DFT results

| Crystal | System | Method | Remark | Infrared intensity I<sub>⊥</sub> (per cell, field perpendicular to the surface plane) [km/mol] |
|---|---|---|---|---|
| α-cristobalite SiO2(101) with 4.9 single silanols per nm² | band of the bend of OH bonded to Si (mixed with the Si-O stretch of OH bonded to Si; the 2nd highest in wavenumber of 3 such; one mode per cell) at the reacting site after the step O-H* + SiPh(OMe)3 → O-SiPh(OMe)2* + MeOH, 1.6 nm² cell | PBEsol | not checked against measurements; another conformer than in r2SCAN+rVV10; the product may have lower forms | 120 |